DFT results

Task: estimate the RPBE ΔSCF on r2SCAN+rVV10 geometries result for a surface W atom (bonded to 10 W, and to B of the adsorbate; level with the adsorbate-free surface's top heavy atom; one of 3 alike) beside reacted BCl3 (split into BCl (on W) and 2 × Cl (on W)) on clean W(110) (coverage 0.88 per nm²) (remark: its lab check passed, but had no case like this; other products may be lower).
Answer: binding energy Eb of the tungsten 4f7/2 level with respect to the Fermi energy after calibration to one experimental line 31.04 eV and W 4f7/2 relative binding energy (substrate line set to zero) -0.35 eV

Q: What does LAK ΔSCF on r2SCAN geometries give for a W atom (bonded to 10 W at 2.64 to 3.26 Å and 2 Hf at 3.27 to 3.60 Å; in the electrode's outer plane) in a stack of monoclinic HfO2(010) between W(110) electrodes (remark: atoms' shifts narrowly missed their lab check; one small model of the interface)?
A: The binding energy of the tungsten 4f7/2 core level from the Fermi energy, calibrated using one experimental line is 31.08 eV and the W 4f core-level shift (CLS) with respect to the mean line inside the electrode is 0.01 eV.

Q: What does HSE06 ΔSCF on r2SCAN+rVV10 geometries give for a W atom (in F4H2NW; bonded to 4 F and N, and to N of the surface) of the adsorbed product of the step N-WF5* + NH3 → N-WF4(NH2)* + HF (earlier: WF6 binds at N-H and loses F as HF) on β-Si3N4(0001) with 6.0 NH2 and 6.0 NH per nm² (coverage 0.67 per nm²) (remark: its lab check passed, but had no case like this; its calibration, in a metal, may not carry over; the product may have lower forms; less sure, as electrons probably drifted into a level that the hole pulls down; functionals disagree widely; less sure for a transition metal in a compound)?
A: The W 4f7/2 XPS binding energy referred to the vacuum level of the surface before adsorption and calibrated to a single measured peak is 39.28 eV.

Task: estimate the r2SCAN ΔSCF result for a W atom (bonded to 1 O at 2.00 Å and 9 W at 2.65 to 3.32 Å; in the electrode's outer plane that the polarization points away from) in a stack of W(001)/orthorhombic Hf0.5Zr0.5O2/W(001) stack (remark: atoms' shifts narrowly missed their lab check; one small model of the interface).
Answer: binding energy of the tungsten 4f7/2 core level from the Fermi energy, calibrated using one experimental line 30.92 eV and W 4f core-level shift (CLS) with respect to the mean line inside the electrode -0.04 eV

Task: estimate the PBEsol ΔSCF on r2SCAN+rVV10 geometries result for a W atom (in Cl3OW; bonded to O and 3 Cl, and to 2 Ru and Al of the surface) of reacted WOCl4 (split into Cl3OW (on Al and Ru) and Cl (on Al and Ru)) on bare RuAl(110) (coverage 1.00 per nm²) (remark: its lab check passed, but had no case like this; its calibration, in a metal, may not carry over; other products may be lower; less sure for a transition metal in a compound).
Answer: binding energy Eb of the tungsten 4f7/2 level with respect to the Fermi energy after calibration to one experimental line 32.81 eV

Task: estimate the r2SCAN ΔSCF on r2SCAN+rVV10 geometries result for a W atom (in Cl4W; bonded to 4 Cl, and to 3 Mo of the surface) of the adsorbed product of the step WCl5 → WCl4* + Cl* on bare Mo(110) (coverage 0.89 per nm²) (remark: its lab check passed, but had no case like this; its calibration, in a metal, may not carry over; the product may have lower forms; less sure for a transition metal in a compound).
Answer: binding energy Eb of the tungsten 4f7/2 level with respect to the Fermi energy after calibration to one experimental line 31.54 eV

Task: estimate the RPBE ΔSCF on r2SCAN+rVV10 geometries result for a W atom (in C4O4W; bonded to 4 C, and to 4 Ru of the surface) of the adsorbed product of the step W(CO)5* → W(CO)4* + CO* (earlier: W(CO)6 dissociates at its bond to CO) on clean Ru(0001) (coverage 0.99 per nm²) (remark: its lab check passed, but had no case like this; its calibration, in a metal, may not carry over; the product may have lower forms; less sure for a transition metal in a compound).
Answer: binding energy Eb of the tungsten 4f7/2 level with respect to the Fermi energy after calibration to one experimental line 30.95 eV

Task: estimate the HSE06 ΔSCF result for an added W atom (bonded to 6 O at 1.74 to 2.60 Å; 6.7 Å into the amorphous InGaZnO4 from the interface) at W on Ga's site with added H (charge +4; 5.9 Å into the amorphous InGaZnO4 from the interface) in a stack of model 2 of the amorphous SiO2/amorphous InGaZnO4 heterostructure (remark: atoms' shifts narrowly missed their lab check; one small model of the interface; includes a wider rearrangement of the stack).
Answer: W 4f7/2 core level to amorphous InGaZnO4 VBM energy separation (calibrated to one measured peak) 33.51 eV